Computed values

Crystal  Symmetry  Method  Result
Cu₂InS₃  Fdd2, #43  r2SCAN meta-GGA  formation energy -0.54 eV/atom
Pd4Ag3  R-3m  r2SCAN meta-GGA  net magnetic moment 0.00 μB/atom
Zn₂Sn₂SbP₃  P222₁, #17  r2SCAN meta-GGA  formation energy -0.18 eV/atom
Ca₃Al₂O₆  I4/mmm, #139  r2SCAN meta-GGA  highest vibration at Γ, without the longitudinal shift 779 cm⁻¹; scattering efficiency of the strongest Raman line between 120 and 400 cm⁻¹ 9.6 10⁻⁹ per cm and steradian; share of the strongest Raman line between 120 and 400 cm⁻¹ in the spectrum's area 11 %; scattering efficiency of all the Raman lines between 120 and 400 cm⁻¹, longitudinal ones aside 38.0 10⁻⁹ per cm and steradian